Computed values

[HSE06 with spin-orbit coupling] Mg2ZnN2 [I4/mmm]: E_g,dir − E_g (HSE06+SOC) = 0.11 eV, spin–orbit lowering of the HSE06 gap E_g = 0.01 eV
[HSE06 with spin-orbit coupling] BaSrPb [Pnma]: E_g,dir − E_g (HSE06+SOC) = 0.00 eV, spin–orbit lowering of the HSE06 gap E_g = 0.14 eV
[HSE06 with spin-orbit coupling] CdSnS2 [R-3m]: E_g,dir − E_g (HSE06+SOC) = 0.37 eV, spin–orbit lowering of the HSE06 gap E_g = 0.02 eV
[HSE06 with spin-orbit coupling] BrCl2Hf [Amm2]: E_g,dir − E_g (HSE06+SOC) = 0.10 eV, spin–orbit lowering of the HSE06 gap E_g = 0.00 eV
[HSE06 with spin-orbit coupling] Cs2PdSb2 [Cmcm]: E_g,dir − E_g (HSE06+SOC) = 0.17 eV, spin–orbit lowering of the HSE06 gap E_g = 0.02 eV
[HSE06 with spin-orbit coupling] AlSbTeZn [R3m]: E_g,dir − E_g (HSE06+SOC) = 0.00 eV, spin–orbit lowering of the HSE06 gap E_g = 0.24 eV
[HSE06 with spin-orbit coupling] Cu3I3PtTe2 [P-3m1]: E_g,dir − E_g (HSE06+SOC) = 0.40 eV, spin–orbit lowering of the HSE06 gap E_g = 0.27 eV